First-principles data

| crystal | space group | case | method | average high-frequency dielectric constant | n_∞ (orientational average) | double refraction (n_e − n_o) |
|---|---|---|---|---|---|---|
| ZnTa2O6 | No. 136 | +3% uniaxial strain along [001], other dimensions held | r2SCAN | 5.134 | 2.266 | 0.087 |